DFT results

K2WO2F4 in C2/m by r²SCAN+D3(BJ)-ATM -> mean clamped-ion dielectric constant 2.537, isotropically averaged refractive index n(λ → ∞) 1.593